Computed values

cubic YNaFr2F6 [Fm-3m, #225] by r2SCAN → mean atomic volume 19.1 A^3/atom
LaMg5P4 [P-3m1] by r2SCAN → mean atomic volume 20.9 A^3/atom